Calculated properties

TM run on ZrTi2Al4 (I4/mmm) finished: average DOS within approximately ±0.2 eV of the Fermi level = 0.733 states/eV per atom
BEEF-vdW run on HfTaNbC3 (Imm2), -1.5% uniaxial strain along [100], other dimensions held finished: average DOS within approximately ±0.2 eV of the Fermi level = 0.299 states/eV per atom
r2SCAN meta-GGA run on tetragonal In5PtBa (P4/mmm, tetragonal) finished: average DOS within approximately ±0.2 eV of the Fermi level = 0.365 states/eV per atom
WC run on tetragonal AgPdLu2 (P4/mmm, tetragonal), +1.5% uniaxial strain along [110], other dimensions held (remark: doubtful) finished: average DOS within approximately ±0.2 eV of the Fermi level = 0.574 states/eV per atom, mean Fermi velocity ⟨v_F⟩ = 6.506 10⁵ m/s
DFT (PBEsol) run on BaPtAlSn2 (Imm2) finished: average DOS within approximately ±0.2 eV of the Fermi level = 0.325 states/eV per atom, G_H = 29.11 GPa, polycrystalline Young's modulus (Hill) = 76.93 GPa, ν (Hill average) = 0.322, polycrystalline longitudinal elastic wave velocity v_l = 3.714 km/s, isotropic aggregate V_S = 1.905 km/s
TASK run on trigonal Ge5Si2C (P3m1, trigonal), +1.5% uniaxial strain along [11-20] finished: average DOS within approximately ±0.2 eV of the Fermi level = 0.054 states/eV per atom
mBEEF run on Ta2TiB6 (P6/mmm) finished: average DOS within approximately ±0.2 eV of the Fermi level = 0.242 states/eV per atom
DFT (PBEsol) run on orthorhombic WV2HfN4 (Pmm2, orthorhombic) finished: average DOS within approximately ±0.2 eV of the Fermi level = 0.407 states/eV per atom, G_H = 199.4 GPa, polycrystalline Young's modulus (Hill) = 499.6 GPa, ν (Hill average) = 0.253, polycrystalline longitudinal elastic wave velocity v_l = 7.301 km/s, isotropic aggregate V_S = 4.201 km/s
LDA+U run on SrMn2P2 (P-3m1) finished: average DOS within approximately ±0.2 eV of the Fermi level = 0.796 states/eV per atom, near-E_F spin polarization = -2.67 %, maximum site-projected spin moment = 1.518 μ_B
DFT (PBEsol) run on tetragonal Ag2RuZr (P4/mmm, tetragonal) finished: average DOS within approximately ±0.2 eV of the Fermi level = 0.143 states/eV per atom, G_H = 74.43 GPa, polycrystalline Young's modulus (Hill) = 194.4 GPa, elastic constant C11 = 247.5 GPa, elastic constant C12 = 177.0 GPa, elastic constant C13 = 110.1 GPa
rev-vdW-DF2 run on rhombohedral TaSe2 (tantalum diselenide) (R-3m, rhombohedral) finished: average DOS within approximately ±0.2 eV of the Fermi level = 0.553 states/eV per atom, mean Fermi velocity ⟨v_F⟩ = 4.869 10⁵ m/s
OFR2 run on trigonal SnInSb (P3m1, trigonal) finished: average DOS within approximately ±0.2 eV of the Fermi level = 0.393 states/eV per atom, mean Fermi velocity ⟨v_F⟩ = 8.664 10⁵ m/s